DFT results

We ran r2SCAN on Si on C's site next to vanadium (V, which isn't a vacancy) on Si's site in 4H-SiC (space group P63mc) (4H polytype, charge 0, Cs but nearly C3v symmetry) and found that its mean separation of the defect's silicon atom from 3 neighbouring silicon atoms is 2.182 angstrom and its total spin magnetic moment is 1 Bohr magnetons.